Calculated properties

According to PBEsol on HSE06 geometries, a $\mathrm{Vac_{Si}}$-$\mathrm{F_{C}}$ pair in 4H-silicon carbide in P6$_3$mc (4H polytype, charge +2, spin 3/2, on the hexagonal site of Si and the quasi-cubic site of C, about Cs symmetry, nucleus: C with 4 Si at 1.88 to 1.89 Å, 2.91 Å from the atom with the most spin, mean of 2 alike) (remark: a state with opposed spins is lower; not HSE06's ground state) has a ¹³C isotropic hyperfine parameter a$_{iso}$ of 5.59 MHz, a dipolar part of the ¹³C hyperfine interaction, (A∥ − A$_{iso}$)/2 of 1.71 MHz and a Voronoi spin population of the atom of 0.050 electrons.